Calculated properties

Ga_Si near the Si3N4/Al0.25Ga0.75N heterointerface on the polar faces (5.0 Å into the amorphous Si3N4 from interface 2, the N face, (000-1), of Al0.25Ga0.75N against Si3N4, at a site bonded to 4 N, Fermi level at the VBM of Al0.25Ga0.75N, against α-Ga and Si) was studied in r²SCAN (remark: one site in one model; not checked against measurements), where its E_form(q = 0) equals 1.97 eV and its E_form(q = -1) equals 3.79 eV.
Within HISS, oxygen interstitial near the interface between monoclinic HfO2(001) and amorphous SiO2 (0.1 Å into the monoclinic HfO2 from interface 1, bonded to 1 O at charge +2, bonded to 2 Si at charge -2, Fermi level at the VBM of monoclinic HfO2, against O2 molecules) (remark: one site in one model; includes a wider rearrangement of the stack; not converged with the cell's size; its depth differs with its charge; not checked against measurements) is found to have an E_form(q = -2) of 6.36 eV.
SiH3SiH2SiH2 adsorbed on Co/Si-terminated CoSi(100) precovered with 13.7 Si per nm² (1.17 nm² cell) was studied in rev-vdW-DF2 (remark: this method missed its lab check on clean surfaces), where its E_f (vs. SiH4(g), H2(g)) equals -0.97 eV.
SiClCH3 on the Mo/Si-terminated (110) surface of tetragonal MoSi2 was studied in optB88-vdW//rev-vdW-DF2 (remark: the same calculation in rev-vdW-DF2 missed its lab check), where its E_form using CH4, SiH4, HCl and H2 gases as references equals -1.66 eV.
Rh(100) with adsorbed CHCHCHCCHCH was studied in r2SCAN+rVV10//rev-vdW-DF2 (remark: the same calculation in rev-vdW-DF2 missed its lab check), where its E_f (vs. CH4(g), H2(g)) equals 5.17 eV.
interstitial H near the interface of HfO2/SiO2 on Si(001) (1.3 Å into the amorphous SiO2 from interface 1, the upper (001) face of Si against SiO2, bonded to 1 Si at charge +1, bonded to 1 Si at charge -1, Fermi level at the VBM of Si, against H2 molecules) was studied in HISS (remark: one site in one model; its rebonding leaves an atom further out short of a bond; not checked against measurements), where its E_form(q = 0) equals 1.20 eV.
CH2CHCH2/NiSi2(111) (Si-terminated, Si precoverage 7.8 nm⁻²) (1.15 nm² surface supercell) was studied in rev-vdW-DF2 (remark: this method missed its lab check on clean surfaces; the surface itself rearranges), where its E_f (vs. CH4(g), H2(g)) equals 1.79 eV and its shift in adsorption energy vs. the clean surface (positive if weaker) equals -0.41 eV.
V_Si near the HfO2/Si(001) interface (0.3 Å into the Si from interface 2, the lower (001) face of Si against HfO2, at a site bonded to 2 O + 2 Si, Fermi level at the VBM of Si, against Si) was studied in r²SCAN (remark: one site in one model; includes a wider rearrangement of the stack; not converged with the cell's size; not checked against measurements), where its E_form(q = -2) equals 4.21 eV.
atomic O adsorbed on Al/Ir-terminated IrAl(110) precovered with 11.7 Al per nm² (1.02 nm² surface supercell) was studied in RPBE//rev-vdW-DF2 (remark: the same calculation in rev-vdW-DF2 missed its lab check on clean surfaces), where its E_f (vs. H2O(g), H2(g)) equals -1.61 eV and its shift in adsorption energy vs. the clean surface (positive if weaker) equals -1.70 eV.
Within RPBE//rev-vdW-DF2, adsorbed CH2C on Si/Ti-terminated Ti5Si3(0001) (remark: the same calculation in rev-vdW-DF2 missed its lab check; the program warned about an electronic state; an adsorbed atom has sunk below the surface) is found to have an E_f (vs. CH4(g), H2(g)) of 2.45 eV.
Within r2SCAN+rVV10//rev-vdW-DF2, Cu(C2H4) adsorbed on Al/Cu-terminated θ-CuAl2(101) (remark: the same calculation in rev-vdW-DF2 missed its lab check) is found to have a formation energy relative to Cu(s), CH4(g) and H2(g) of 1.88 eV.
Within r²SCAN, one F atom replacing one O atom in amorphous In-Ga-Zn oxide (In:Ga:Zn atomic ratio 3:1:2) (at an O site originally bonded to Zn at 1.94 Å, Ga at 1.95 Å, Zn at 2.06 Å, In at 2.24 Å, Fermi level at the conduction band minimum, against ½F2 and ½O2) (remark: a learned potential made the glass; not checked against measurements; one site in one model; may include the glass's own relaxation; includes a lasting rearrangement of the glass) is found to have an E_form, charge state +1 of -1.62 eV.
SiH2I adsorbed on Si-terminated IrSi(011) (b < a < c) precovered with 7.6 Si nm⁻² (1.57 nm² surface supercell) was studied in RPBE//rev-vdW-DF2 (remark: the same calculation in rev-vdW-DF2 missed its lab check on clean surfaces), where its formation energy relative to SiH4(g), HI(g) and H2(g) equals -0.87 eV.
Si on Hf's site near the interface of Hf0.5Zr0.5O2/SiO2 on Si(001) (0.8 Å into the amorphous SiO2 from interface 2, the first interface of SiO2 with Hf0.5Zr0.5O2, at a site bonded to 5 O, Fermi level at the VBM of Si, against Si and hcp Hf) was studied in HSE06 (remark: one site in one model; includes a wider rearrangement of the stack; not converged with the cell's size; a hybrid's energy for a metal is a doubtful reference; not checked against measurements), where its E_form(q = 0) equals 2.38 eV.
the adsorbate cyclo[C(CHCH)CHCHCHCH] on a RuAl(110) slab with Al and Ru both in the terminating layer was studied in RPBE//rev-vdW-DF2 (remark: the same calculation in rev-vdW-DF2 missed its lab check), where its E_f (vs. CH4(g), H2(g)) equals 8.51 eV.
vacant O site near the boundary between non-crystalline HfO2 and non-crystalline Al2O3 (3.0 Å deep in a-Al2O3 from interface 1, bonded to 3 Al, for E_F at the valence band edge of a-HfO2 and O2 molecules as the reservoir) was studied in HSE06 (remark: one site in one model; a lower structure may be missing; not checked against measurements), where its E_form(q = +2) equals -2.36 eV.
Within HISS, Sn_Si near the SiO2/Si3N4 interface (1.2 Å into the amorphous SiO2 from interface 2, at a site bonded to 1 N + 3 O, Fermi level at the VBM of amorphous Si3N4, against grey Sn and Si) (remark: one site in one model; a hybrid's energy for a metal is a doubtful reference; not checked against measurements) is found to have an E_form(q = 0) of 4.69 eV, an E_form(q = -1) of 7.82 eV and an E_form(q = -2) of 11.26 eV.
Within HSE06, interstitial oxygen in amorphous indium gallium oxide (In:Ga = 1:1) (site whose q = 0 relaxed structure is a peroxide, cation distances 1.90 Å (Ga), 2.18 Å (In) and 2.53 Å (In) for one O, 2.13 and 2.43 Å (both In) for the other, n-type limit with E_F at the CBM, ½O2 reservoir) (remark: a learned potential made the glass; not checked against measurements, and a related check on crystals missed; one site in one model) is found to have an E_form, charge state -2 of -1.13 eV.
Al(CH3)2Cl2 adsorbed on Al-terminated NiAl(100) was studied in r2SCAN+rVV10//rev-vdW-DF2 (remark: the same calculation in rev-vdW-DF2 missed its lab check; some starts fell apart, so it may be short-lived), where its reaction energy to form it from solid aluminum and gaseous CH4, HCl and H2 equals -3.55 eV.
Within r2SCAN+rVV10//rev-vdW-DF2, adsorbed CN on CoAl(110) (mixed Al/Co termination, Al precoverage 14.3 nm⁻²) (0.91 nm² surface supercell) (remark: the same calculation in rev-vdW-DF2 missed its lab check on clean surfaces; the slab's lower magnetic state isn't used) is found to have a formation energy relative to CH4(g), NH3(g) and H2(g) of 2.31 eV and a shift in adsorption energy vs. the clean surface (positive if weaker) of 0.57 eV.
Within HSE06, interstitial H near the interface of SiO2 with Al0.25Ga0.75N of either polarity (at 3.6 Å from interface 2 into amorphous SiO2 (Al0.25Ga0.75N (000-1), N face, against SiO2), q = +1: bonded to 1 O, q = -1: bonded to 1 Ga, E_F at the VBM of Al0.25Ga0.75N, relative to the isolated H2 molecule) (remark: one site in one model; includes a wider rearrangement of the stack; not checked against measurements) is found to have an E_form(q = -1) of 3.61 eV.
Within r²SCAN, interstitial O near the SiO2/Si0.75Ge0.25(110) interface, with the Si0.75Ge0.25 strained to Si (0.6 Å into the Si0.75Ge0.25 from interface 1, bonded to 2 Si at charge 0, Fermi level at the VBM of Si0.75Ge0.25, against O2 molecules) (remark: one site in one model; not checked against measurements) is found to have an E_form(q = 0) of -3.12 eV.
Within r²SCAN, an N vacancy near the interface of Al2O3 on Al0.25Ga0.75N(0001) (6.1 Å into the Al0.25Ga0.75N from interface 2, the N face, (000-1), of Al0.25Ga0.75N against Al2O3, at a site bonded to 1 Al + 3 Ga, Fermi level at the VBM of Al0.25Ga0.75N, against N2 molecules) (remark: one site in one model; not checked against measurements) is found to have an E_form(q = +3) of 1.90 eV, an E_form(q = +2) of 2.06 eV, an E_form(q = +1) of 2.11 eV, an E_form(q = 0) of 4.72 eV and an E_form(q = -1) of 7.62 eV.
AlH(N(CH3)3) adsorbed on Al-terminated D023-ZrAl3(110) was studied in RPBE//rev-vdW-DF2 (remark: the same calculation in rev-vdW-DF2 missed its lab check), where its reaction energy to form it from solid aluminum and gaseous CH4, NH3 and H2 equals 2.84 eV.
Within r2SCAN+rVV10//rev-vdW-DF2, BH2 adsorbed on Ru(10-15) precovered with 11.8 B per nm² (1.35 nm² cell) (remark: the same calculation in rev-vdW-DF2 missed its lab check on clean surfaces) is found to have an E_f (vs. BH3(g), H2(g)) of -2.45 eV and a shift in adsorption energy vs. the clean surface (positive if weaker) of 0.48 eV.
a near-interface O interstitial at Al2O3 on GaN(0001) (0.0 Å into the GaN from interface 2, the N face, (000-1), of GaN against Al2O3, bonded to 3 Ga at charge +2, bonded to 3 Al at charge -2, Fermi level at the VBM of GaN, against O2 molecules) was studied in r²SCAN (remark: one site in one model; not converged with the cell's size; not checked against measurements), where its E_form(q = -1) equals 2.28 eV.
Within r²SCAN, near-interface Ga vacancy in a pseudomorphic Al0.25Ga0.75N/GaN(0001) heterostructure (3.5 Å into the Al0.25Ga0.75N from interface 2, the N face, (000-1), of GaN against Al0.25Ga0.75N, at a site bonded to 4 N, Fermi level at the VBM of GaN, against α-Ga) (remark: one site in one model; a broken-symmetry spin state; not checked against measurements) is found to have an E_form(q = +1) of 7.49 eV.
Within r²SCAN, N_O defect near the interface between amorphous Al2O3 and the amorphous InGaZnO4 beneath it (1.8 Å into the amorphous InGaZnO4 from interface 2, at a site bonded to 2 In + 2 Zn, Fermi level at the VBM of amorphous InGaZnO4, against N2 molecules and O2 molecules) (remark: one site in one model; includes a wider rearrangement of the stack; not converged with the cell's size; not checked against measurements) is found to have an E_form(q = +2) of 3.60 eV.
Within HISS, N_O defect near the interface between amorphous HfO2 and the amorphous In3GaZn2O8 beneath it (0.5 Å into the amorphous HfO2 from interface 1, at a site bonded to 2 Hf + 1 In + 1 Zn, Fermi level at the VBM of amorphous In3GaZn2O8, against N2 molecules and O2 molecules) (remark: one site in one model; not converged with the cell's size; not checked against measurements) is found to have an E_form(q = +2) of 1.38 eV.
Within r2SCAN+rVV10//rev-vdW-DF2, Si-terminated tetragonal WSi2(112) with 4.8 CH per nm² preadsorbed plus adsorbed atomic H (1.24 nm² surface supercell) (remark: the same calculation in rev-vdW-DF2 missed its lab check on clean surfaces; the surface itself rearranges) is found to have an energy of formation from H2(g) of -0.81 eV and a shift in adsorption energy vs. the clean surface (positive if weaker) of -0.12 eV.
Ni(cyclo[CCHCHCHCH])Cp adsorbed on Al-terminated Ni2Al3(10-11) was studied in RPBE//rev-vdW-DF2 (remark: the same calculation in rev-vdW-DF2 missed its lab check), where its formation energy relative to Ni(s), CH4(g) and H2(g) equals 11.67 eV.
Within r²SCAN, Si on C's site near the interface of SiO2 on the polar faces of 4H-SiC (model 3) (0.5 Å into the 4H-SiC from interface 2, the C face, (000-1), of 4H-SiC against SiO2, at a site bonded to 4 Si, Fermi level at the VBM of 4H-SiC, against Si and graphite) (remark: one site in one model; not converged with the cell's size; not checked against measurements) is found to have an E_form(q = +2) of 3.84 eV.